DFT results

Within DFT-LDA, ordered Zr2PSe1.5S0.5 [Pm] (remark: doubtful: it includes the strain energy of another functional's geometry) is found to have an energy of mixing ΔE_mix (reference states: Zr2PS2 and Zr2PSe2, both in space group R-3m) of 0.779 meV per atom. Zr2PSeS [P2/m] was studied in DFT-LDA (remark: doubtful: it includes the strain energy of another functional's geometry), where its energy of mixing ΔE_mix (reference states: Zr2PS2 and Zr2PSe2, both in space group R-3m) equals 0.437 meV per atom.